First-principles data

Compound, Case, Method, Remark, Energy of the segregated solute minus that of the solute on a substitutional site in bulk Ru [eV]
Zn in hcp Ru at the symmetric tilt grain boundary with boundary plane (11-23) and rotation axis [1-100], "substitutional at a Ru site 0.6 Å from the GB plane, one solute per 0.83 nm²", DFT (r2SCAN), this method missed its lab check, -0.76